First-principles data

1. monoclinic In3Cu5O4 (C2/m, No. 12): SevenNet-0 (machine-learned potential) (remark: without LO-TO splitting) highest phonon wavenumber at q = 0 (without LO–TO splitting) 640 cm⁻¹
2. orthorhombic TiAl2 (Cmmm, No. 65), ε_[100] = -1.2%, uniaxial: MEAM (force field) (remark: without LO-TO splitting) highest phonon wavenumber at q = 0 (without LO–TO splitting) 379 cm⁻¹
3. InTe, sheet, -1% biaxial strain in its plane: LDA (remark: without LO-TO splitting) highest phonon wavenumber at q = 0 (without LO–TO splitting) 215 cm⁻¹
4. Hf3GeO8 (P-43m): r2SCAN (remark: without LO-TO splitting) highest phonon wavenumber at q = 0 (without LO–TO splitting) 761 cm⁻¹